We ran PET-OMat-S (machine-learned potential) on Rh2In3 (space group P-3m1) (at 16 GPa) and found that its wavenumber of the lowest-lying optical phonon at the Brillouin zone centre (negative if imaginary) is 119.4 cm⁻¹.
We ran r2SCAN meta-GGA on Hf2N2O (space group C2/m) and found that its wavenumber of the lowest-lying optical phonon at the Brillouin zone centre (negative if imaginary) is 98.27 cm⁻¹.
We ran DFT (PBEsol) on Ni6AgSb (space group P-6m2) and found that its wavenumber of the lowest-lying optical phonon at the Brillouin zone centre (negative if imaginary) is 92.37 cm⁻¹.
When Ag5Al (space group P4/mmm) (-1.5% uniaxial strain along [100]) is calculated with EAM (force field), the wavenumber of the lowest-lying optical phonon at the Brillouin zone centre (negative if imaginary) is 50.18 cm⁻¹.
We ran PET-OMat-S (machine-learned potential) on InAl2B2As5 (space group R3m) (shear strain of +3.38% between the [11-20] and [0001] directions) and found that its wavenumber of the lowest-lying optical phonon at the Brillouin zone centre (negative if imaginary) is 35.31 cm⁻¹.
We ran HSE06 hybrid DFT on ordered Rb0.8Li0.2H (space group R-3m) and found that its wavenumber of the lowest-lying optical phonon at the Brillouin zone centre (negative if imaginary) is -276.5 cm⁻¹.
When B2NP (space group P-4m2) (at 6 GPa) is calculated with DFT-LDA, the wavenumber of the lowest-lying optical phonon at the Brillouin zone centre (negative if imaginary) is 404.8 cm⁻¹.
When Ir2CuAl4 (space group R-3m) (shear strain of +2.25% between the [1-100] and [11-20] directions) is calculated with PET-OMAD-S (machine-learned potential), the wavenumber of the lowest-lying optical phonon at the Brillouin zone centre (negative if imaginary) is 63.77 cm⁻¹.
We ran r2SCAN meta-GGA on PbSn2ZnS4 (space group Cm) and found that its wavenumber of the lowest-lying optical phonon at the Brillouin zone centre (negative if imaginary) is 44.74 cm⁻¹, its mean clamped-ion dielectric constant is 8.887 and its isotropically averaged refractive index n(λ → ∞) is 2.981.
When LiKMoO4 (space group I-4) is calculated with DFT (PBEsol), the wavenumber of the lowest-lying optical phonon at the Brillouin zone centre (negative if imaginary) is 73.52 cm⁻¹, the mean clamped-ion dielectric constant is 2.446, the isotropically averaged refractive index n(λ → ∞) is 1.564 and the optical birefringence (extraordinary minus ordinary) is 0.013.
We ran HSE06 hybrid DFT on Rh2GaGe (space group Fm-3m) (on the lattice of Co2GaGe) and found that its wavenumber of the lowest-lying optical phonon at the Brillouin zone centre (negative if imaginary) is 189.2 cm⁻¹.
We ran DFT-LDA on 1T-VTe2 (ε_biax = -1.5% in the (0001) plane) (remark: doubtful) and found that its wavenumber of the lowest-lying optical phonon at the Brillouin zone centre (negative if imaginary) is 110.6 cm⁻¹.
We ran HSE06 hybrid DFT on ScCuS2 (space group R-3m) and found that its wavenumber of the lowest-lying optical phonon at the Brillouin zone centre (negative if imaginary) is 79.58 cm⁻¹.
We ran rVV10 on HfSn2S3Se3 (space group R3) and found that its wavenumber of the lowest-lying optical phonon at the Brillouin zone centre (negative if imaginary) is 53.80 cm⁻¹.
When CaLa2Zn3 (space group P4/mmm) is calculated with SevenNet-0 (machine-learned potential), the wavenumber of the lowest-lying optical phonon at the Brillouin zone centre (negative if imaginary) is 44.91 cm⁻¹.
We ran PET-OMat-S (machine-learned potential) on MgPbSnS3 (space group P3m1) and found that its wavenumber of the lowest-lying optical phonon at the Brillouin zone centre (negative if imaginary) is 49.40 cm⁻¹.